rhombohedral Hf₂BCl₂ in R3̄m, no. 166
functional: r2SCAN+rVV10
plasma frequency anisotropy (ωp,max − ωp,min): 3.10 eV

orthorhombic Sr₃In₃N in Cmcm, no. 63
functional: r2SCAN+rVV10
plasma frequency anisotropy (ωp,max − ωp,min): 5.46 eV

monoclinic Nd₂SbTe₃ in P2₁/m, no. 11
functional: r2SCAN+rVV10
plasma frequency anisotropy (ωp,max − ωp,min): 4.73 eV

NiAlSi2 in P3m1
functional: r2SCAN meta-GGA
plasma frequency anisotropy (ωp,max − ωp,min): 4.97 eV